Calculated properties

formula & symmetry & system & theory & remark & ω_max(Γ) [cm-1] \\
\hline
Sr2CaHf3O9 & P4/mmm & - & SevenNet-l3i5 (machine-learned potential) & without LO-TO splitting & 781 \\
HfTaN2 & P-3m1 & - & rev-vdW-DF2 & without LO-TO splitting & 476 \\
β-Ti3Au & Pm-3n & biaxially strained by +0.8% in the (001) plane & PET-MAD-S 1.6 (machine-learned potential) & without LO-TO splitting & 297 \\
TiCuW2 & R3m & - & EAM (force field) & without LO-TO splitting & 241 \\